First-principles data

Ba3Ca2SnS6 in C2, No. 5, on the lattice of Ba3Pb2SnS6; DFT-r2SCAN; one-third of the trace of the high-frequency dielectric tensor: 5.068; n_avg (long-wavelength limit, mean over directions): 2.251
KTl2TaSe4 in I-42m, No. 121; r2SCAN+D3(BJ); one-third of the trace of the high-frequency dielectric tensor: 6.091; n_avg (long-wavelength limit, mean over directions): 2.468; optical birefringence (extraordinary minus ordinary): -0.307
Ag2CuPS4 in I-4, No. 82; r2SCAN+D3(BJ); one-third of the trace of the high-frequency dielectric tensor: 7.411; n_avg (long-wavelength limit, mean over directions): 2.722
ordered Rb0.5K0.5O in C2/c, No. 15; DFT-r2SCAN; one-third of the trace of the high-frequency dielectric tensor: 2.533; n_avg (long-wavelength limit, mean over directions): 1.592